Computed values

near-interface Si dangling bond with three C back-bonds at nitrided SiO₂ on polar-face 4H-SiC, 0.7 Å into the 4H-SiC from interface 1, the Si face, (0001), of 4H-SiC against nitrided SiO2, total charge 0, reaction: Si• + H2S → Si-SH + H by r²SCAN+rVV10 (remark: one path at one site in one model; the bonds that change differ from those named; a doubtful saddle; no saddle lies above both ends; not checked against measurements) => energy at the top of the minimum-energy path relative to the unreacted neutral dangling bond and isolated H₂S 0.41 eV